Task: estimate the r²SCAN result for CIPS (CuInP2S6) [Cc].
Answer: density 3.46 g/cm³ and cohesive energy 3.49 eV/atom

Q: What does r²SCAN+rVV10 give for Li3TcO5 [P1]?
A: The volume is 9.9 Å³ per atom.

Task: estimate the VASP (PBEsol with hybrid band edges) result for MoS2:Nb (N_Nb = 10^20.7 cm⁻³, T_growth = 700 °C, anion share = 0.6) (remark: in holes, at the solubility limit).
Answer: log10 of the doping limit per cm³ 19.28

Q: What does r²SCAN give for Ir5In2Ga4 [I4/mmm]?
A: The formation energy is -0.34 eV per atom.

Task: estimate the r²SCAN result for Ca2HfZrSb2 [P-4m2].
Answer: volume 26.5 Å³ per atom

Task: estimate the RPBE result for the (11-1) surface of Y2Rh2Al [C2/c].
Answer: adsorption energy of whole N2 in RPBE -0.82 eV

Q: What does VASP (PBEsol with hybrid band edges) give for cubic GaN, doped with 10^16.2 cm⁻³ Mg and 10^19 cm⁻³ In, grown at 1400 °C with anion share 1 and 10^0 bar of hydrogen (remark: hydrogen from H2 or its compound with the anion, whichever gives it the lower chemical potential)?
A: The acceptor level is 0.127 eV.

Task: estimate the r²SCAN result for LaNi2B2 [I4/mmm].
Answer: net magnetic moment 0.00 μB per atom

Task: estimate the r²SCAN result for a (111)-oriented surface of ZrVP [Pnma].
Answer: work function 3.31 eV

Q: What does r²SCAN+rVV10 give for BaAsO2I [Cmcm]?
A: The computed band gap is 3.04 eV.

Q: What does r²SCAN give for InAl3N4 [Pmn2_1]?
A: The net magnetic moment is 0.00 μB per atom.

Task: estimate the B3LYP-D3(BJ) saddle energies with OrbMol vibrations in transition-state theory and a hole-coating simulation result for (diethylamido)(dimethylamido)dimethyltin(IV) at a process temperature of 200 °C.
Answer: log10 of the exposure that coats the hole, in Pa·s 1.52 and log10 of the slower surface's coated share -3.48

Q: What does r²SCAN give for cubic Zr2C?
A: The computed band gap is 0.00 eV.

Q: What does r²SCAN give for K13Mg(PO4)Te6 [R-3m]?
A: The density is 2.52 g/cm³, the energy above competing phases is 8 meV/atom and the cohesive energy is 3.28 eV/atom.

Q: What does our DFT code (r²SCAN) give for beryllium-doped BP with a dopant concentration of 10^19.4 cm⁻³, annealed at 575 °C after growth at 1100 °C, an anion share of 0.5 and a hydrogen partial pressure of 10^−3 bar (remark: in holes, at the solubility limit)?
A: The log10 of the doping limit per cm³ is 19.13.

Task: estimate the Quantum ESPRESSO (ultrasoft) result for the strained Ir/Co3/Cu1/Ag1 heterostructure (ε = +0.5%).
Answer: work function 4.62 eV and cap's work of separation 3.81 J/m²